| Crystal | Case | Theory | Remark | E$_{a}$(molecular desorption, 250 °C) in the Arrhenius rate law [eV] | log10 of the prefactor of molecular desorption in s⁻¹ at 250 °C | log10[k$_{des}$,mol (s⁻¹)] at 150 °C | log10[k$_{des}$,mol (s⁻¹)] at 250 °C |
|---|---|---|---|---|---|---|---|
| amorphous TiO$_{2}$ surface with an OH density of 4.1 nm⁻² | tetrakis(dimethylamido)titanium adsorbed on a full inhibitor layer of butanethiol (bound by BuSH + OH* → C4H9S* + H2O; 2.7 per nm²), 1.46 nm² supercell | transition-state theory on r2SCAN+rVV10 | not checked against measurements; one patch of a glass that a learned potential made; with estimated vibrations | 1.38 | 24.3 | 7.9 | 11.1 |